First-principles data

Within HSE06, As1 Bi3 Nb3 Ta1 [No. 25] (-1.2% strain applied along the [010] axis) is found to have an average volume per atom of 21.2 A^3/atom.